Computed values

We ran r2SCAN+rVV10 on a 7-layer MoS₂ slab with the stacking sequence AbA-BcB-CaC-AbA-BcB-CaC-AbA (sites lettered from the bottom, anions in capitals) (remark: not checked against measurements) and found that its difference in mean electrostatic potential at the atomic sites (layer 2 minus layer 1, counted from the bottom) is -46.6 mV, its sheet density of electrons donated by layer 1 to layer 2 above is 1.67 ×10¹² cm⁻², its difference in mean electrostatic potential at the atomic sites (layer 3 minus layer 2, counted from the bottom) is -56.0 mV, its sheet density of electrons donated by layer 2 to layer 3 above is 1.77 ×10¹² cm⁻², its difference in mean electrostatic potential at the atomic sites (layer 4 minus layer 3, counted from the bottom) is -56.8 mV and its sheet density of electrons donated by layer 3 to layer 4 above is 1.78 ×10¹² cm⁻². When a 5-layer stack of WSe2 in AbA BcB CbC BcB AbA stacking (sites lettered from the bottom, anions in capitals) is calculated with HSE06 on r2SCAN+rVV10 geometries (remark: not checked against measurements), the difference in mean electrostatic potential at the atomic sites (layer 2 minus layer 1, counted from the bottom) is -36.4 mV, the difference in mean electrostatic potential at the atomic sites (layer 3 minus layer 2, counted from the bottom) is -0.4 mV, the difference in mean electrostatic potential at the atomic sites (layer 4 minus layer 3, counted from the bottom) is 0.4 mV and the difference in mean electrostatic potential at the atomic sites (layer 5 minus layer 4, counted from the bottom) is 36.4 mV. When a 5-layer stack of BN in Ab Bc Ca Ac Cb stacking (sites lettered from the bottom, anions in capitals) is calculated with HSE06 on r2SCAN+rVV10 geometries (remark: not checked against measurements), the difference in mean electrostatic potential at the atomic sites (layer 2 minus layer 1, counted from the bottom) is 133.5 mV, the difference in mean electrostatic potential at the atomic sites (layer 3 minus layer 2, counted from the bottom) is 117.7 mV, the difference in mean electrostatic potential at the atomic sites (layer 4 minus layer 3, counted from the bottom) is 3.1 mV and the difference in mean electrostatic potential at the atomic sites (layer 5 minus layer 4, counted from the bottom) is 89.9 mV. We ran rev-vdW-DF2 on a 3-layer stack of H-MoTe2 in AbA CaC AcA stacking (sites lettered from the bottom, anions in capitals) (remark: not checked against measurements) and found that its difference in mean electrostatic potential at the atomic sites (layer 2 minus layer 1, counted from the bottom) is 64.1 mV and its difference in mean electrostatic potential at the atomic sites (layer 3 minus layer 2, counted from the bottom) is -7.7 mV. When a 4-layer stack of WS2 in AbA BcB AbA BcB stacking (sites lettered from the bottom, anions in capitals) is calculated with rev-vdW-DF2 (remark: not checked against measurements), the difference in mean electrostatic potential at the atomic sites (layer 2 minus layer 1, counted from the bottom) is -51.4 mV, the difference in mean electrostatic potential at the atomic sites (layer 3 minus layer 2, counted from the bottom) is 59.9 mV and the difference in mean electrostatic potential at the atomic sites (layer 4 minus layer 3, counted from the bottom) is -68.4 mV.